1. ordered AuIn0.5Ga0.5S2 (P2/m), temperature: 300: Boltzmann equation in PET-MAD, on a structure that the potential relaxed and DFT didn't mean lattice thermal conductivity at 300 K by the Boltzmann equation in a learned potential 4.79 W/(m K), lattice thermal conductivity in its best direction at 300 K by the Boltzmann equation in a learned potential 8.42 W/(m K), lattice thermal conductivity in its worst direction at 300 K by the Boltzmann equation in a learned potential 2.81 W/(m K), ratio of the best direction's lattice thermal conductivity to the worst's at 300 K by the Boltzmann equation in a learned potential 3.00, mean lattice thermal conductivity with one isotope of each element at 300 K by the Boltzmann equation in a learned potential 4.80 W/(m K), mean width of the phonons, as a share of their frequency, at 300 K by the Boltzmann equation in a learned potential 3.0 %
2. YPt5P (P4/mmm): DFT (PBEsol) resistivity at 300 K 17.4 μΩ cm
3. ScTiN2 (R-3m): phonons alone in PBEsol, at 300 K mean free path of electrons at 300 K 7.7 nm
4. lead bismuth oxyiodide (Imma): hybrid DFT (HSE06) net magnetic moment 0.00 μB per atom
5. Ta2SiTe2 (R3m): r2SCAN+rVV10 volume 22.4 Å³ per atom
6. Ag4CoSc3O8 (R-3m): hybrid DFT (HSE06) computed band gap 3.20 eV
7. NaScCu2P2 (P-3m1): DFT (r2SCAN) formation energy -0.79 eV per atom
8. NaSnP (R3m): DFT (r2SCAN) volume 26.2 Å³ per atom
9. Ga3Al2SiSb4 (C2): DFT (r2SCAN) density 4.69 g/cm³, energy above competing phases 70 meV/atom, cohesive energy 3.18 eV/atom, states at Fermi level 0.28 per eV per atom
10. MgNiF6 (R-3): r2SCAN+U shear modulus 40 GPa, Young's modulus 92 GPa
11. BaTi3Bi4 (Fmmm): DFT (r2SCAN) density 8.71 g/cm³, energy above competing phases -44 meV/atom, cohesive energy 3.67 eV/atom, states at Fermi level 0.34 per eV per atom
12. RuBe3 (P63/mmc): r2SCAN with the coupling to phonons Sommerfeld coefficient γ in r2SCAN 4.38 mJ/(mol K²)
13. Tl2PtSiSe4 (I4/mcm): r2SCAN+rVV10 density 7.66 g/cm³, energy above competing phases 38 meV/atom, cohesive energy 3.81 eV/atom
14. Te3S (P3121): DFT (r2SCAN) volume 33.6 Å³ per atom
15. chalcopyrite GaAs0.5P0.5: DFT (r2SCAN) volume 21.4 Å³ per atom
16. RbVBr3 (P63/mmc): r2SCAN+U+rVV10 density-of-states mass of the electrons 10.17 mₑ, electrons' least distance to the next band, among the states near their edge 0.00 eV, electron mass in the lightest direction 3.78 mₑ, electron mass in the heaviest direction 9.89 mₑ, electrons' distance to the next band at their edge 0.13 eV, density-of-states mass of the holes 11.41 mₑ
17. LuHfN2 (R-3m): DFT (r2SCAN) width of the clear window above the lowest plasmon 0.44 eV, width of the hyperbolic range of photon energy 0.00 eV, chroma C* 93, lightness L* 88, redness a* -8, yellowness b* 93
18. Ti2NbRe (Fm-3m): DFT (r2SCAN) density 9.67 g/cm³, energy above competing phases 129 meV/atom, cohesive energy 5.97 eV/atom, states at Fermi level 1.36 per eV per atom
19. NaAgRh2O4 (P2/m): DFT (r2SCAN) formation energy -0.94 eV per atom
20. lead metavanadate (C2/m): DFT (r2SCAN) mean electron effective mass 8.03 electron masses
21. MnSb2O4 (P42/mbc): DFT (r2SCAN) density 5.27 g/cm³, energy above competing phases 9 meV/atom, cohesive energy 4.39 eV/atom [measured: density = 5.31 g/cm³ (Pb3O4 type, X-ray density)]
22. RbSbCl6 (C2/c): r2SCAN+rVV10 formation energy -1.36 eV per atom
23. ScCuSi (Pnma), wavelength: 633, thickness: 10: PBE, for the best-conducting or the mean polarisation energy of the lowest plasmon for the best-conducting or the mean polarisation 15.81 eV
24. KVBr6 (R-3): hybrid DFT (HSE06) computed band gap 1.19 eV